DFT results

FrPrSe4 (P4/nbm); r²SCAN+rVV10 shifted to the HSE06 gap; long-wavelength refractive index 2.53; optical permittivity ε_opt 6.38; 589 nm refractive index 2.80; long-wavelength Δn 0.396; Δn(589 nm) 0.551; energy at which direct absorption first reaches 1 per micrometre 2.29 eV